First-principles data

Q: What does LAK give for tetragonal Pd$_{2}$CaAs$_{2}$ (I4/mmm)?
A: The electronic density of states near the Fermi level (within about 0.2 eV) is 0.356 states/eV per atom.

Task: estimate the DFT-PBE result for tetragonal AlB$_{2}$P$_{3}$ (I$\bar{4}$m2).
Answer: c$_{33}$ 262.7 GPa, c$_{44}$ 104.3 GPa, Poisson's ratio (Voigt–Reuss–Hill average) 0.195, theoretical Vickers hardness (H$_{v}$, empirical model) 14.38 GPa, isotropic aggregate V$_{P}$ 9.646 km s⁻¹ and transverse acoustic velocity v$_{T}$ in polycrystalline form 5.936 km s⁻¹